First-principles data

Compound	Space group	System	Functional	Result
Heusler MnCo2Si	Fm-3m	Rh substituting for Mn, 1 in 8	PBEsol	average DOS within approximately ±0.4 eV of the Fermi level 0.469 states/eV per atom; spin polarization around the Fermi energy 30.71 %; net magnetic moment of the simulation cell (spin only) 37.99 μB; largest on-site spin moment 2.917 μB
cubic K$_2$HfTaO$_6$ (potassium hafnium tantalum oxide)	Fm$\bar{3}$m, No. 225	neutral vacancy on the Hf sublattice, 40-site supercell	HSE06	average DOS within approximately ±0.4 eV of the Fermi level 0.590 states/eV per atom
monoclinic Sr$_2$MgGa$_2$As$_4$ (strontium magnesium gallium arsenide)	C2/m, No. 12	-	OFR2	average DOS within approximately ±0.4 eV of the Fermi level 0.142 states/eV per atom
YZn2Ga2	P4/nmm	neutral Ga vacancy (4-fold site), 30-atom cell	r2SCAN	average DOS within approximately ±0.4 eV of the Fermi level 0.287 states/eV per atom
Pt6Ag2Zn	Fmmm	-	v2-sregTM	average DOS within approximately ±0.4 eV of the Fermi level 0.870 states/eV per atom
monoclinic Sr-Au-Al compound Sr$_3$Au$_4$Al$_2$	C2/m, No. 12	-	r2SCAN	average DOS within approximately ±0.4 eV of the Fermi level 0.514 states/eV per atom
monoclinic Ta$_2$Nb$_2$TiC$_5$ (tantalum niobium titanium carbide)	C2/m, No. 12	-	PBEsol	average DOS within approximately ±0.4 eV of the Fermi level 0.319 states/eV per atom
monoclinic Au-In-Bi compound AuInBi	C2/m, No. 12	-	r2SCAN+SOC	average DOS within approximately ±0.4 eV of the Fermi level 0.358 states/eV per atom
tetragonal W-Mn-Pd compound WMnPd$_{14}$	P4/mmm, No. 123	neutral vacancy on the Pd sublattice (site 4 of 5), 32-site supercell	PBEsol	average DOS within approximately ±0.4 eV of the Fermi level 1.041 states/eV per atom; spin polarization around the Fermi energy 3.54 %; net magnetic moment of the simulation cell (spin only) 8.301 μB; largest on-site spin moment 3.824 μB
tetragonal AsCaNi$_4$P$_2$	P4/mmm, No. 123	neutral antisite P on the As sublattice, 32-site supercell	LDA	average DOS within approximately ±0.4 eV of the Fermi level 0.645 states/eV per atom
hexagonal Hf-In compound Hf$_3$In	P6$_3$/mmc, No. 194	-	HSE06	average DOS within approximately ±0.4 eV of the Fermi level 0.547 states/eV per atom
tetragonal Pt-Ga-Sn compound Pt$_{12}$GaSn$_3$	P4/mmm, No. 123	neutral vacancy on the Pt sublattice (site 5 of 5), 32-site supercell	r2SCAN+SOC	average DOS within approximately ±0.4 eV of the Fermi level 0.369 states/eV per atom
tetragonal Ti-Zn-Al compound Ti$_4$ZnAl$_{11}$	P4mm, No. 99	-	optB88-vdW	average DOS within approximately ±0.4 eV of the Fermi level 0.376 states/eV per atom
rock-salt tantalum carbide	-	Zr-on-Ta substitution, 1/27 substitution	PBEsol	average DOS within approximately ±0.4 eV of the Fermi level 0.306 states/eV per atom
tetragonal V-Pd compound VPd$_8$	I4/mmm, No. 139	Zn-on-Pd substitution (next to 10 Pd and 2 V), 1/24 substitution	r2SCAN+SOC	average DOS within approximately ±0.4 eV of the Fermi level 0.881 states/eV per atom
hexagonal Pd$_2$Ni$_{12}$Ge$_7$ (palladium nickel germanide)	P$\bar{6}$, No. 174	neutral vacancy on the Pd sublattice (site 1 of 2), 42-site supercell	optB88-vdW	average DOS within approximately ±0.4 eV of the Fermi level 0.444 states/eV per atom
ScCoIn5	P4/mmm	-	HSE06	average DOS within approximately ±0.4 eV of the Fermi level 0.305 states/eV per atom
tetragonal RbMnP (rubidium manganese phosphide)	P4/nmm, No. 129	neutral vacancy on the Mn sublattice, 24-site supercell	r2SCAN	average DOS within approximately ±0.4 eV of the Fermi level 0.456 states/eV per atom; spin polarization around the Fermi energy -7.78 %; net magnetic moment of the simulation cell (spin only) 12.71 μB; largest on-site spin moment 2.860 μB
trigonal HfNb$_2$Mo$_3$N$_6$ (hafnium niobium molybdenum nitride)	P312, No. 149	W-on-Nb substitution (site 2 of 2), 1/6 substitution	PBEsol	average DOS within approximately ±0.4 eV of the Fermi level 0.389 states/eV per atom
hexagonal AsGaHf$_4$N$_2$	P$\bar{6}$m2, No. 187	-	PBEsol	average DOS within approximately ±0.4 eV of the Fermi level 0.302 states/eV per atom
In4N2AsSb	Pmm2	Te substituting for As, 1 in 4	PBEsol	average DOS within approximately ±0.4 eV of the Fermi level 0.267 states/eV per atom
tetragonal Sc-Ti-Rh compound ScTi$_4$Rh$_5$	P4/mmm, No. 123	neutral antisite Ti on the Rh sublattice (site 2 of 3), 40-site supercell	AM05	average DOS within approximately ±0.4 eV of the Fermi level 1.007 states/eV per atom
tetragonal Pd$_5$InSb (palladium indium antimonide)	P4/mmm, No. 123	-	HSE06	average DOS within approximately ±0.4 eV of the Fermi level 0.164 states/eV per atom
monoclinic TaMo$_3$Se$_8$ (tantalum molybdenum selenide)	Pm, No. 6	-	r2SCAN-L	average DOS within approximately ±0.4 eV of the Fermi level 0.331 states/eV per atom